DFT results

Q: What does GGA-PBEsol give for the band of the antisymmetric N-C stretch of CH3 bonded to N (3 modes per cell) at the reacting site after the step Mg-O-H* + Hf(NMe2)4 → Mg-O-Hf(NMe2)3* + HNMe2 (earlier: MgCp2 binds at O-H and loses Cp as CpH, then H2O replaces the grafted group's Cp with OH, releasing CpH) on Q³ α-cristobalite SiO₂(101) surface (4.9 SiOH nm⁻²) (slab model with a cell area of 1.6 nm²) (remark: the product may have lower forms)?
A: The mean length of the stretching bonds is 1.451 Å.